Simulation summary

a-SiO₂ with an OH site density of 4.1 sites/nm², reaction O-[C3H9Si]* + HfCp2Me2 → O-Hf(C5H5)2Me* + [C3H9Si]Me (HfCp2Me2 = bis(cyclopentadienyl)dimethylhafnium) at a full inhibitor layer of (dimethylamino)trimethylsilane (bound by SiMe3(NMe2) + H* → SiC3H9* + C2H7N; 2.8 per nm²), less one molecule per cell,, 1.45 nm² slab cell, gas phase at 10 Pa / transition-state theory on r2SCAN+rVV10 (remark: not checked against measurements; an unconfirmed saddle; one patch of a glass that a learned potential made; the slab has a lower form; with estimated vibrations) / log10 of the prefactor of the reaction from the adsorbed state in s⁻¹ (250 °C) 11.6 / log10 of the rate constant of the reaction from the adsorbed state in s⁻¹ (250 °C) -8.2
gas-phase dissociative ionization e⁻ + ZrCl4(OMe2) → ZrCl3(OMe2)⁺ + Cl + 2 e⁻ / ωB97M-V//ωB97X-D3(BJ) (remark: not checked against measurements) / thermochemical threshold energy at 0 K 10.69 eV
Mo(110), with half a layer of O in threefold hollows (2×1), reaction HfCl4 → HfCl3* + Cl* (dissociative adsorption), 1.12 nm² cell / r2SCAN+rVV10 (remark: not checked against measurements) / reaction energy (from the separated reactants to the product, at the best site found) -2.98 eV
gas-phase reaction Sn(iPr-fmd)2 → Sn(iPr-fmd) + iPr-fmd, iPr-fmd: N,N'-diisopropylformamidinato / PBE0-D3(BJ) / shortest Sn-N distance to the leaving ligand in the reactant 2.188 Å / longest Sn-N distance to the leaving ligand in the reactant 2.451 Å / total Wiberg-Mayer bond order to the leaving ligand 0.92 / Bader charge on the leaving ligand in the reactant -0.62 e / electronic dissociation energy to unrelaxed fragments 340 kJ/mol